Computed values

Q: What does DFT-HSE06 give for a (1 0 0)-oriented surface of ZrNi5B2 (space group Immm, orthorhombic) (8.4-Å-thick slab)?
A: The calculated bandgap is 0.00 eV.

Task: estimate the DFT-HSE06 result for a K(Ba) center in BaSi2 (barium disilicide) (space group P6/mmm, hexagonal) (on 1 of 12 sublattice sites).
Answer: substitution energy E_sub 1.55 eV